Computed values

crystal, system, functional, remark, "E_seg^surf for solute left on SiC after separation (reference: substitutional site in bulk TiSi2, negative if bound) [eV]"
Ni in place of Si at the coincidence-lattice heterointerface of C54 TiSi2(001) and Si-terminated 3C-SiC(111), "one solute per 0.59 nm² of interface, 3:7 surface-cell match, rotation angle 10.7°, SiC under 1.6% and 1% in-plane strain, a shortest, c longest", r2SCAN meta-GGA, "not checked against measurements; an idealized interface, with no sites tried inside the SiC; includes a transfer of charge that parted faces wouldn't have", -0.33